We ran DFT-PBEsol on As4 Ca1 Hg4 Mg3 [P1, no. 1] and found that its mean distance from Mg to its 9 nearest neighbours is 3.135 Å.
When C8 Mg3 Sr1 [Cm, no. 8] is calculated with hybrid DFT (HSE06), the mean distance from Mg to its 9 nearest neighbours is 2.566 Å and the mean distance from Sr to its 9 nearest neighbours is 2.733 Å.